Simulation summary

We ran PBE on Ge5C3 in P-43m (+2% [001] uniaxial strain) and found that its volume is 15.0 Å³ per atom.
We ran HSE06 on B1 BaS and found that its theoretical band gap is 3.19 eV. As measured, it has a band gap of 3.8 eV (rock salt, indirect).
We ran LDA (VWN) on a nanosheet of ordered W0.5Mo0.5SSe (strained +2.25% along both in-plane axes) and found that its hole mass (harmonic mean over directions) is 3.156 m_e.
We ran PBE on the titanium arsenide TiAs in Fm-3m and found that its bulk modulus is 116 GPa.